Computed values

* [NbOF3(H2O)2](aq), distorted octahedral, S = 0: B3LYP-D4/C-PCM with no outer waters shortest bond length from Nb to F 1.910 Å, longest bond length from Nb to F 1.926 Å, bond length from Nb to oxo 1.721 Å, shortest bond length from Nb to water 2.237 Å, longest bond length from Nb to water 2.412 Å
* N on O's site in amorphous In-Ga-Zn oxide (In:Ga:Zn = 1:2:1), at an O site originally bonded to Ga at 1.84 Å, Zn at 1.92 Å, In at 2.10 Å: DD-PBE0 (remark: a learned potential made the glass; not checked against measurements, and a related check on crystals missed; one site in one model; includes a lasting rearrangement of the glass) transition level below conduction band (+1/-1) 1.55 eV, transition level above valence band (+1/-1) 2.33 eV
* amorphous In-Ga oxide (In:Ga = 1:5), Ga atom (neighbours O at 1.85, 1.88, 1.92 and 2.00 Å; nearest metal Ga at 3.18 Å; 1.77 Å from the defect) at an O vacancy (charge +1; the missing O was bonded to 1 In and 2 Ga; nearest metals Ga at 1.8 Å, In at 2.0 Å, Ga at 2.5 Å, Ga at 3.4 Å and Ga at 3.5 Å): LAK on r2SCAN geometries (remark: not checked against measurements; a learned potential made the glass; the isotropic part lacks core polarization) isotropic ⁶⁹Ga hyperfine coupling 489 MHz, principal ⁶⁹Ga hyperfine value (smallest in size) 473 MHz, principal ⁶⁹Ga hyperfine value (middle in size) 475 MHz, principal ⁶⁹Ga hyperfine value (largest in size) 520 MHz
* Si(100)-(2×1):H with one H per dimer atom, reaction Si-H* + MoO2Cl2 → Si-Cl* + MoHO2Cl at a full inhibitor layer of butylphosphonic acid (bound by BuPO3H2 + H* → PC4H10O3* + H2; 5.1 per nm²), 1.18 nm² surface unit cell: HSE06-D3(BJ)//r2SCAN+rVV10 (remark: not checked against measurements; a higher saddle may lie on the way; from a constrained structure, not a true saddle; the true top may be higher) transition-state energy (relative to the separated reactants) 1.75 eV, activation barrier (from the adsorbed state) 2.14 eV, shift of the transition-state energy by the inhibitor (inhibited less uninhibited surface, each at its best site) 1.44 eV
* intermetallic SrCd2Ga2 [I4/mmm], geometry optimized at the r²SCAN level: r2SCAN ballistic conductance per area (across the (001) plane) 0.592 ×10¹⁵ S/m², ballistic conductance per area (across the (100) plane) 0.450 ×10¹⁵ S/m², ballistic conductance per area (across the (110) plane) 0.455 ×10¹⁵ S/m², ballistic conductance per area (across the (101) plane) 0.481 ×10¹⁵ S/m², ballistic conductance per area (across the (111) plane) 0.467 ×10¹⁵ S/m²
* bulk Si (Fd-3m) containing Sb_Si defects at a site fraction of 0.463% (2.3×10²⁰ cm⁻³), neutral dopants in a periodic supercell, undoped r2SCAN lattice parameters: r2SCAN (remark: not checked against measurements) change from spin-orbit coupling in the Fermi level's depth in the band (undoped host with as many electrons in rigid bands) 0.000 eV
* hexagonal GaN, sodium substituting for gallium (Na_Ga), charge +1, spin 3/2, about C3v symmetry, nucleus: Ga with 4 N at 1.92 to 1.96 Å, 1.96 Å from the atom with the most spin, mean of 3 alike: PBEsol on HSE06 geometries quadrupole coupling eQVzz/h of ⁶⁹Ga 9.93 MHz, net spin on the atom (in its Voronoi cell) 0.001 electrons
* gaseous C5Me5⁺, triplet, cation of: pentamethylcyclopentadienyl radical: ωB97M-V//ωB97X-D3(BJ) (remark: the singlet is spin-contaminated, so the true gap is probably about twice this) electronic energy of the singlet relative to the triplet 0.10 eV
* bare Mo(110) slab, reaction Ru(tmm)(CO)3 → C7H5O3Ru* + H* (by C-H scission; Ru(tmm)(CO)3 = tricarbonyl(trimethylenemethane)ruthenium) at a full inhibitor layer of acetic acid (bound by AcOH → C2H3O* + O* + ½ H2; 3.9 per nm²), 1.54 nm² surface unit cell: rev-vdW-DF2//r2SCAN+rVV10 (remark: not checked against measurements; an unconfirmed saddle; the inhibitors move aside, over an unknown barrier) transition-state energy (relative to the separated reactants) 0.30 eV, activation barrier (from the adsorbed state) 0.69 eV, shift of the transition-state energy by the inhibitor (inhibited less uninhibited surface, each at its best site) 4.91 eV
* a (110) superlattice of rock-salt MgO and BeO, 2 and 1 cation planes in turn, stress-free, space group P21/m: r2SCAN+rVV10 (remark: not checked against measurements) effective coordination number of Be 3, largest displacement of Be from its ideal site 0.90 Å, largest displacement of O from its ideal site 0.31 Å
* Ru(0001) (clean surface), C atom (bonded to 3 H and C; one of 2 alike) of intact adsorbed acetone, θ = 0.99 nm⁻²: r2SCAN on r2SCAN+rVV10 geometries Bader charge of C (ground state) 0.03 e, Bader charge of C (with the core hole, counting its charge) -1.12 e, adsorbate's gain of Bader electrons with the core hole (which overstates the charge transfer) 0.54
* fluorite CaF2, oxygen-hydrogen pair (O_F–H_i), charge 0, atom: O with 1 H at 0.97 Å, 4 Ca at 2.40 Å and 6 F at 2.69 to 2.82 Å, part of the defect: r2SCAN ΔSCF (remark: such values missed their lab check) core-level O 1s binding-energy shift (relative to O on F's site at charge -1) 4.00 eV, initial-state part of the O 1s shift (relative to O on F's site at charge -1) 2.97 eV, final-state (screening) part of the O 1s shift (relative to O on F's site at charge -1) 1.03 eV
* the fourth transition state in the aqueous cleavage of the Si-N bond of Si(NH2)2F-NHSiH3 (a cluster model of silicon nitride) by acid hydrolysis with H3O⁺, 1 further explicit water, etchant at 1 mol/L, associative path; at this point: Si-N breaks: ωB97M-V/SMD//B3LYP-D4 Si-N Wiberg bond order (bond to the leaving group) 0.06, intrinsic atomic orbital charge on the central Si 1.91 e, intrinsic atomic orbital charge on the leaving N -1.02 e
* gas-phase dissociation FeCpCl⁻ → FeCp⁻ + Cl: ωB97M-V//ωB97X-D3(BJ) (remark: not checked against measurements) dissociation energy at 0 K 5.31 eV
* intermetallic Li2AgPb [F-43m], geometry optimized at the r²SCAN level: r2SCAN + Boltzmann transport with a constant mean free path (remark: this method missed its lab check) ordinary weak-field Hall coefficient at 295 K (negative if electron-like) 2.38 ×10⁻¹⁰ m³/C
* zincblende InP, phosphorus vacancy (V_P), net spin moment: 1 μB for charge +2, 0 μB for charge +1: r2SCAN (remark: one charge is never the lowest (negative U); one vibration describes it poorly; one charge would lose its carrier to a band; from an extrapolated curve; such barriers missed their lab check, and real ones can be far lower) Marcus capture barrier (electron capture at charge +2) 0.20 eV, Marcus capture barrier (hole capture at charge +1) 0.26 eV